| formula | case | functional | remark | result |
|---|---|---|---|---|
| Al-doped InGaZnO4 (R3m, 6.25% of Zn sites, 7.7×10²⁰ cm⁻³) | crystal with Ga and Zn in separate layers, periodic array of neutral dopants, at the undoped r2SCAN lattice, no spin-orbit coupling | DFT-r2SCAN | not checked against measurements | VBM energy of the doped crystal relative to the pristine VBM, after alignment at the host cores -0.059 eV; spectral weight retained by the valence band edge 85 %; percentage contribution of aluminum to the valence band maximum (VBM) 0.1 %; conduction-band shift ΔEc relative to the undoped crystal, aligned at the host cores -0.027 eV; spectral weight retained by the conduction band edge 100 %; proportion of the CBM wavefunction residing on Al 0.4 % |
| GaAs (space group F-43m) doped with 8.1×10²⁰ cm⁻³ Cd occupying 3.7% of the Ga sublattice | periodic array of neutral dopants, at the undoped r2SCAN lattice, no spin-orbit coupling | DFT-r2SCAN | not checked against measurements | VBM energy of the doped crystal relative to the pristine VBM, after alignment at the host cores 0.149 eV; spectral weight retained by the valence band edge 88 %; percentage contribution of cadmium to the valence band maximum (VBM) 4.6 %; conduction-band shift ΔEc relative to the undoped crystal, aligned at the host cores 0.054 eV; spectral weight retained by the conduction band edge 95 %; proportion of the CBM wavefunction residing on Cd 0.2 % |
| bulk GaAs (F-43m) in which Si substitutes for 6.25% of the As (N_Si = 1.4×10²¹ cm⁻³) | periodic array of neutral dopants, at the undoped r2SCAN lattice, no spin-orbit coupling | HSE06 on r²SCAN geometries | not checked against measurements | VBM energy of the doped crystal relative to the pristine VBM, after alignment at the host cores 0.182 eV; spectral weight retained by the valence band edge 96 %; percentage contribution of silicon to the valence band maximum (VBM) 5.8 %; conduction-band shift ΔEc relative to the undoped crystal, aligned at the host cores 0.178 eV; spectral weight retained by the conduction band edge 96 %; proportion of the CBM wavefunction residing on Si 2.0 % |
| InAs (F-43m) with Sn on 3.7% of the In sites (6.6×10²⁰ cm⁻³) | periodic array of neutral dopants, at the undoped r2SCAN+rVV10 lattice, no spin-orbit coupling | DFT-r2SCAN | not checked against measurements | VBM energy of the doped crystal relative to the pristine VBM, after alignment at the host cores -0.042 eV; spectral weight retained by the valence band edge 99 %; percentage contribution of tin to the valence band maximum (VBM) 0.5 %; conduction-band shift ΔEc relative to the undoped crystal, aligned at the host cores -0.116 eV; spectral weight retained by the conduction band edge 95 %; proportion of the CBM wavefunction residing on Sn 3.7 % |
| bulk InAs (F-43m) in which C substitutes for 6.25% of the As (N_C = 1.1×10²¹ cm⁻³) | periodic array of neutral dopants, at the undoped r2SCAN+rVV10 lattice, no spin-orbit coupling | HSE06 on r²SCAN geometries | not checked against measurements | VBM energy of the doped crystal relative to the pristine VBM, after alignment at the host cores 0.082 eV; spectral weight retained by the valence band edge 97 %; percentage contribution of carbon to the valence band maximum (VBM) 4.0 %; conduction-band shift ΔEc relative to the undoped crystal, aligned at the host cores -0.100 eV; spectral weight retained by the conduction band edge 97 %; proportion of the CBM wavefunction residing on C 3.9 % |
| Ti-doped InGaZnO4 (R3m, 6.25% of Ga sites, 7.7×10²⁰ cm⁻³) | crystal with Ga and Zn in separate layers, periodic array of neutral dopants, at the undoped r2SCAN lattice, no spin-orbit coupling | TASK on r²SCAN geometries | not checked against measurements; dopant states pin the Fermi level, so the carrier count is an estimate | VBM energy of the doped crystal relative to the pristine VBM, after alignment at the host cores -0.039 eV; spectral weight retained by the valence band edge 96 %; percentage contribution of titanium to the valence band maximum (VBM) 0.2 %; conduction-band shift ΔEc relative to the undoped crystal, aligned at the host cores 0.011 eV; spectral weight retained by the conduction band edge 99 %; proportion of the CBM wavefunction residing on Ti 0.4 % |
| Si3Ge (P-4m2) doped with aluminum to 3.8×10²⁰ cm⁻³ (1.04% of the silicon sites) | ordered alloy, periodic array of neutral dopants, site beside 2 Si and 2 Ge, at the undoped r2SCAN lattice, site symmetry mm2, no spin-orbit coupling | DFT-r2SCAN | not checked against measurements; another form is close in energy, and other methods may prefer it | VBM energy of the doped crystal relative to the pristine VBM, after alignment at the host cores 0.069 eV; spectral weight retained by the valence band edge 95 %; percentage contribution of aluminum to the valence band maximum (VBM) 1.7 %; conduction-band shift ΔEc relative to the undoped crystal, aligned at the host cores 0.025 eV; spectral weight retained by the conduction band edge 99 %; proportion of the CBM wavefunction residing on Al 0.4 % |
| Ge (Fd-3m) with P on 0.781% of the Ge sites (3.4×10²⁰ cm⁻³) | periodic array of neutral dopants, at the undoped r2SCAN lattice, no spin-orbit coupling, conduction band edge taken at L | DFT-r2SCAN | not checked against measurements | VBM energy of the doped crystal relative to the pristine VBM, after alignment at the host cores -0.033 eV; spectral weight retained by the valence band edge 99 %; percentage contribution of phosphorus to the valence band maximum (VBM) 0.5 %; conduction-band shift ΔEc relative to the undoped crystal, aligned at the host cores -0.058 eV; spectral weight retained by the conduction band edge 95 %; proportion of the CBM wavefunction residing on P 1.4 % |
| Sn-doped 4H-SiC (P6₃mc, 1.0×10²¹ cm⁻³, 2.08% of Si sites substituted) | periodic array of neutral dopants, site beside 4 C (hexagonal), at the undoped r2SCAN lattice, site symmetry 3m, no spin-orbit coupling | LAK on r²SCAN geometries | not checked against measurements; another form is close in energy, and other methods may prefer it | VBM energy of the doped crystal relative to the pristine VBM, after alignment at the host cores 0.007 eV; spectral weight retained by the valence band edge 97 %; percentage contribution of tin to the valence band maximum (VBM) 1.7 %; conduction-band shift ΔEc relative to the undoped crystal, aligned at the host cores 0.008 eV; spectral weight retained by the conduction band edge 98 %; proportion of the CBM wavefunction residing on Sn 2.1 % |
| Si (Fd-3m) doped with 0.463 at.% substitutional C (2.3×10²⁰ cm⁻³) | periodic array of neutral dopants, at the undoped r2SCAN lattice, no spin-orbit coupling | LAK on r²SCAN geometries | not checked against measurements | VBM energy of the doped crystal relative to the pristine VBM, after alignment at the host cores 0.000 eV; spectral weight retained by the valence band edge 99 %; percentage contribution of carbon to the valence band maximum (VBM) 0.4 %; conduction-band shift ΔEc relative to the undoped crystal, aligned at the host cores 0.003 eV; spectral weight retained by the conduction band edge 99 %; proportion of the CBM wavefunction residing on C 0.4 % |
| InP (space group F-43m) doped with 7.3×10²⁰ cm⁻³ Be occupying 3.7% of the In sublattice | periodic array of neutral dopants, at the undoped r2SCAN+rVV10 lattice, no spin-orbit coupling | TASK on r²SCAN geometries | not checked against measurements | VBM energy of the doped crystal relative to the pristine VBM, after alignment at the host cores 0.043 eV; spectral weight retained by the valence band edge 98 %; percentage contribution of beryllium to the valence band maximum (VBM) 0.3 %; conduction-band shift ΔEc relative to the undoped crystal, aligned at the host cores 0.051 eV; spectral weight retained by the conduction band edge 99 %; proportion of the CBM wavefunction residing on Be 0.7 % |
| InGaZnO4 (R3m) with Ge on 25% of the Ga sites (3.1×10²¹ cm⁻³) | crystal with Ga and Zn in separate layers, periodic array of neutral dopants, at the undoped r2SCAN lattice, no spin-orbit coupling | DFT-r2SCAN | not checked against measurements | VBM energy of the doped crystal relative to the pristine VBM, after alignment at the host cores -0.128 eV; spectral weight retained by the valence band edge 98 %; percentage contribution of germanium to the valence band maximum (VBM) 0.2 %; conduction-band shift ΔEc relative to the undoped crystal, aligned at the host cores -0.306 eV; spectral weight retained by the conduction band edge 97 %; proportion of the CBM wavefunction residing on Ge 7.8 % |
| Si (Fd-3m) doped with 1.56 at.% substitutional Pb (7.7×10²⁰ cm⁻³) | periodic array of neutral dopants, at the undoped r2SCAN lattice, no spin-orbit coupling | LAK on r²SCAN geometries | not checked against measurements | VBM energy of the doped crystal relative to the pristine VBM, after alignment at the host cores 0.081 eV; spectral weight retained by the valence band edge 93 %; percentage contribution of lead to the valence band maximum (VBM) 6.0 %; conduction-band shift ΔEc relative to the undoped crystal, aligned at the host cores -0.009 eV; spectral weight retained by the conduction band edge 95 %; proportion of the CBM wavefunction residing on Pb 2.6 % |
| β-Ga2O3 (C2/m) containing Zr_Ga defects at 6.3×10²⁰ cm⁻³ (1.67% of all Ga sites) | periodic array of neutral dopants, site beside 6 O, at the undoped r2SCAN lattice, no spin-orbit coupling | LAK on r²SCAN geometries | not checked against measurements | VBM energy of the doped crystal relative to the pristine VBM, after alignment at the host cores -0.028 eV; spectral weight retained by the valence band edge 97 %; percentage contribution of zirconium to the valence band maximum (VBM) 0.0 %; conduction-band shift ΔEc relative to the undoped crystal, aligned at the host cores 0.028 eV; spectral weight retained by the conduction band edge 98 %; proportion of the CBM wavefunction residing on Zr 0.4 % |
| SnO2:Bi (P42/mnm, 6.25% of the Sn sublattice, [Bi] = 1.7×10²¹ cm⁻³) | periodic array of neutral dopants, at the undoped r2SCAN lattice, no spin-orbit coupling | DFT-r2SCAN | not checked against measurements; its carriers are neither clearly free nor bound | VBM energy of the doped crystal relative to the pristine VBM, after alignment at the host cores -0.034 eV; spectral weight retained by the valence band edge 99 %; percentage contribution of bismuth to the valence band maximum (VBM) 0.0 %; minority-minus-majority spin splitting of the valence band maximum (VBM) 0.021 eV |
| In-doped 4H-SiC (P6₃mc, 1.3×10²¹ cm⁻³, 2.78% of C sites substituted) | periodic array of neutral dopants, site beside 4 Si (hexagonal), at the undoped r2SCAN lattice, site symmetry 3m, no spin-orbit coupling | HSE06 on r²SCAN geometries | not checked against measurements; another form is close in energy, and other methods may prefer it | VBM energy of the doped crystal relative to the pristine VBM, after alignment at the host cores -0.186 eV; spectral weight retained by the valence band edge 80 %; percentage contribution of indium to the valence band maximum (VBM) 0.7 %; minority-minus-majority spin splitting of the valence band maximum (VBM) 0.013 eV; conduction-band shift ΔEc relative to the undoped crystal, aligned at the host cores 0.004 eV; spectral weight retained by the conduction band edge 89 % |
| InGaZnO4 (R3m) containing 3.1×10²¹ cm⁻³ of Sb_In defects (25% of In sites) | crystal with Ga and Zn in separate layers, periodic array of neutral dopants, at the undoped r2SCAN lattice, no spin-orbit coupling | LAK on r²SCAN geometries | not checked against measurements | VBM energy of the doped crystal relative to the pristine VBM, after alignment at the host cores -0.005 eV; spectral weight retained by the valence band edge 99 %; percentage contribution of antimony to the valence band maximum (VBM) 0.1 % |
| 2H-stacked MoSe2 (P63/mmc) in which tantalum substitutes for 4.17% of the molybdenum atoms (impurity density 6.7×10²⁰ cm⁻³) | bulk layered crystal, periodic array of neutral dopants, at the undoped r2SCAN+rVV10 lattice, no spin-orbit coupling | HSE06 on r²SCAN+rVV10 geometries | not checked against measurements | VBM energy of the doped crystal relative to the pristine VBM, after alignment at the host cores 0.099 eV; spectral weight retained by the valence band edge 96 %; percentage contribution of tantalum to the valence band maximum (VBM) 2.5 %; conduction-band shift ΔEc relative to the undoped crystal, aligned at the host cores 0.038 eV; spectral weight retained by the conduction band edge 98 %; proportion of the CBM wavefunction residing on Ta 0.4 % |
| monoclinic β-Ga2O3 (C2/m) with 4.17% of the Ga atoms replaced by Sb (1.6×10²¹ cm⁻³) | periodic array of neutral dopants, site beside 6 O, at the undoped r2SCAN lattice, site symmetry m, no spin-orbit coupling | HSE06 on r²SCAN geometries | not checked against measurements; another form is close in energy, and other methods may prefer it | VBM energy of the doped crystal relative to the pristine VBM, after alignment at the host cores -0.023 eV; spectral weight retained by the valence band edge 94 %; percentage contribution of antimony to the valence band maximum (VBM) 0.3 % |
| Zr-doped InGaZnO4 (R3m, 6.25% of Ga sites, 7.7×10²⁰ cm⁻³) | crystal with Ga and Zn in separate layers, periodic array of neutral dopants, at the undoped r2SCAN lattice, no spin-orbit coupling | LAK on r²SCAN geometries | not checked against measurements | VBM energy of the doped crystal relative to the pristine VBM, after alignment at the host cores -0.026 eV; spectral weight retained by the valence band edge 96 %; percentage contribution of zirconium to the valence band maximum (VBM) 0.1 %; conduction-band shift ΔEc relative to the undoped crystal, aligned at the host cores 0.043 eV; spectral weight retained by the conduction band edge 98 %; proportion of the CBM wavefunction residing on Zr 0.5 % |
| GaN (P63mc) with S on 6.25% of the N sites (2.7×10²¹ cm⁻³) | periodic array of neutral dopants, at the undoped r2SCAN lattice, no spin-orbit coupling | TASK on r²SCAN geometries | not checked against measurements; its carriers are neither clearly free nor bound | VBM energy of the doped crystal relative to the pristine VBM, after alignment at the host cores -0.033 eV; spectral weight retained by the valence band edge 93 %; percentage contribution of sulfur to the valence band maximum (VBM) 8.4 % |
| GaAs (space group F-43m) doped with 6.9×10²⁰ cm⁻³ Ge occupying 3.12% of the Ga sublattice | periodic array of neutral dopants, at the undoped r2SCAN lattice, no spin-orbit coupling | LAK on r²SCAN geometries | not checked against measurements | VBM energy of the doped crystal relative to the pristine VBM, after alignment at the host cores -0.035 eV; spectral weight retained by the valence band edge 100 %; percentage contribution of germanium to the valence band maximum (VBM) 0.6 % |
| SiGe (space group F-43m) doped with 7.3×10²⁰ cm⁻³ In occupying 3.12% of the Ge sublattice | ordered alloy, periodic array of neutral dopants, at the undoped r2SCAN lattice, no spin-orbit coupling | DFT-r2SCAN | not checked against measurements | VBM energy of the doped crystal relative to the pristine VBM, after alignment at the host cores 0.159 eV; spectral weight retained by the valence band edge 90 %; percentage contribution of indium to the valence band maximum (VBM) 5.8 %; conduction-band shift ΔEc relative to the undoped crystal, aligned at the host cores 0.054 eV; spectral weight retained by the conduction band edge 98 %; proportion of the CBM wavefunction residing on In 1.2 % |
| 3C-SiC (F-43m) with Te on 0.926% of the C sites (4.5×10²⁰ cm⁻³) | periodic array of neutral dopants, at the undoped r2SCAN lattice, no spin-orbit coupling | DFT-r2SCAN | not checked against measurements | VBM energy of the doped crystal relative to the pristine VBM, after alignment at the host cores -0.001 eV; spectral weight retained by the valence band edge 97 %; percentage contribution of tellurium to the valence band maximum (VBM) 2.4 %; conduction-band shift ΔEc relative to the undoped crystal, aligned at the host cores -0.091 eV; spectral weight retained by the conduction band edge 98 %; proportion of the CBM wavefunction residing on Te 1.8 % |
| SiGe (F-43m) with Bi on 6.25% of the Si sites (1.5×10²¹ cm⁻³) | ordered alloy, periodic array of neutral dopants, at the undoped r2SCAN lattice, no spin-orbit coupling | TASK on r²SCAN geometries | not checked against measurements | VBM energy of the doped crystal relative to the pristine VBM, after alignment at the host cores -0.042 eV; spectral weight retained by the valence band edge 96 %; percentage contribution of bismuth to the valence band maximum (VBM) 5.8 %; conduction-band shift ΔEc relative to the undoped crystal, aligned at the host cores -0.182 eV; spectral weight retained by the conduction band edge 83 %; proportion of the CBM wavefunction residing on Bi 10 % |
| β-Ga2O3 (C2/m) with Br on 2.78% of the O sites (1.6×10²¹ cm⁻³) | periodic array of neutral dopants, site beside 3 Ga (1 of them tetrahedral), at the undoped r2SCAN lattice, no spin-orbit coupling | TASK on r²SCAN geometries | not checked against measurements; forms that distort the whole host were lower | VBM energy of the doped crystal relative to the pristine VBM, after alignment at the host cores 0.079 eV; spectral weight retained by the valence band edge 80 %; percentage contribution of bromine to the valence band maximum (VBM) 12 %; conduction-band shift ΔEc relative to the undoped crystal, aligned at the host cores -0.063 eV; spectral weight retained by the conduction band edge 95 %; proportion of the CBM wavefunction residing on Br 1.1 % |
| Si3Ge (P-4m2) at a substitutional C doping level of 1.5×10²¹/cm³ (4.17% of Si positions) | ordered alloy, periodic array of neutral dopants, site beside 4 Si, at the undoped r2SCAN lattice, site symmetry -42m, no spin-orbit coupling | TASK on r²SCAN geometries | not checked against measurements; another form is close in energy, and other methods may prefer it | VBM energy of the doped crystal relative to the pristine VBM, after alignment at the host cores -0.010 eV; spectral weight retained by the valence band edge 93 %; percentage contribution of carbon to the valence band maximum (VBM) 2.7 %; conduction-band shift ΔEc relative to the undoped crystal, aligned at the host cores -0.054 eV; spectral weight retained by the conduction band edge 98 %; proportion of the CBM wavefunction residing on C 0.0 % |
| InGaZnO4 (R3m) with B on 25% of the In sites (3.1×10²¹ cm⁻³) | crystal with Ga and Zn in separate layers, periodic array of neutral dopants, at the undoped r2SCAN lattice, site symmetry m, no spin-orbit coupling | TASK on r²SCAN geometries | not checked against measurements; the host is distorted throughout the cell | VBM energy of the doped crystal relative to the pristine VBM, after alignment at the host cores 0.018 eV; spectral weight retained by the valence band edge 86 %; percentage contribution of boron to the valence band maximum (VBM) 0.0 %; conduction-band shift ΔEc relative to the undoped crystal, aligned at the host cores 0.218 eV; spectral weight retained by the conduction band edge 89 %; proportion of the CBM wavefunction residing on B 0.9 % |
| ZnO (P63mc) with Al on 2.78% of the Zn sites (1.2×10²¹ cm⁻³) | periodic array of neutral dopants, at the undoped r2SCAN lattice, no spin-orbit coupling | LAK on r²SCAN geometries | not checked against measurements | VBM energy of the doped crystal relative to the pristine VBM, after alignment at the host cores -0.036 eV; spectral weight retained by the valence band edge 89 %; percentage contribution of aluminum to the valence band maximum (VBM) 0.0 %; conduction-band shift ΔEc relative to the undoped crystal, aligned at the host cores -0.042 eV; spectral weight retained by the conduction band edge 100 %; proportion of the CBM wavefunction residing on Al 1.0 % |
| SiGe (F-43m) with Sn on 3.7% of the Ge sites (8.7×10²⁰ cm⁻³) | ordered alloy, periodic array of neutral dopants, at the undoped r2SCAN lattice, no spin-orbit coupling | DFT-r2SCAN | not checked against measurements | VBM energy of the doped crystal relative to the pristine VBM, after alignment at the host cores 0.038 eV; spectral weight retained by the valence band edge 98 %; percentage contribution of tin to the valence band maximum (VBM) 4.3 %; conduction-band shift ΔEc relative to the undoped crystal, aligned at the host cores 0.005 eV; spectral weight retained by the conduction band edge 99 %; proportion of the CBM wavefunction residing on Sn 2.1 % |
| ZnO (P63mc) with Si on 2.08% of the Zn sites (8.8×10²⁰ cm⁻³) | periodic array of neutral dopants, at the undoped r2SCAN lattice, no spin-orbit coupling | TASK on r²SCAN geometries | not checked against measurements | VBM energy of the doped crystal relative to the pristine VBM, after alignment at the host cores -0.017 eV; spectral weight retained by the valence band edge 85 %; percentage contribution of silicon to the valence band maximum (VBM) 0.0 %; conduction-band shift ΔEc relative to the undoped crystal, aligned at the host cores -0.140 eV; spectral weight retained by the conduction band edge 98 %; proportion of the CBM wavefunction residing on Si 0.7 % |
| P42/mnm phase of SnO2 in which chlorine substitutes for 1.56% of the oxygen atoms (8.6×10²⁰ dopants per cm³) | periodic array of neutral dopants, at the undoped r2SCAN lattice, site symmetry mm2, no spin-orbit coupling | LAK on r²SCAN geometries | not checked against measurements; another form is close in energy, and other methods may prefer it | VBM energy of the doped crystal relative to the pristine VBM, after alignment at the host cores -0.021 eV; spectral weight retained by the valence band edge 96 %; percentage contribution of chlorine to the valence band maximum (VBM) 0.5 %; conduction-band shift ΔEc relative to the undoped crystal, aligned at the host cores -0.015 eV; spectral weight retained by the conduction band edge 99 %; proportion of the CBM wavefunction residing on Cl 0.7 % |